DFT results

Within r2SCAN+U, NdCr19O48 (space group R3) (temperature: 150) is found to have a four-phonon contribution to the total scattering rate of heat-carrying phonons at 150 K (BTE, r2SCAN+U) of 19.0 % and a thermal-conductivity-weighted median phonon mean free path Λ_50 at 150 K (Boltzmann transport, r2SCAN with Hubbard U) of 59.4 nm.